First-principles data

When Ge3Si5 (space group P3m1) is calculated with DFT-LDA (remark: without LO-TO splitting), the highest zone-center phonon frequency is 485 cm-1.